First-principles data

crystal & system & theory & remark & A$_{iso}$(²⁹Si) [MHz] & ²⁹Si dipolar hyperfine coupling T (A∥ = a$_{iso}$ + 2T) [MHz] \\
\hline
4H-silicon carbide & vanadium on the Si site complexed with Ge on the Si site, 4H polytype, charge 0, spin 1/2, on the hexagonal site of Si and the quasi-cubic site of Si, about Cs symmetry, nucleus: Si with 4 C at 1.87 to 1.89 Å, 3.05 Å from the atom with the most spin, mean of 2 alike & PBEsol on HSE06 geometries & the isotropic part lacks core polarization & -37.8 & -1.53 \\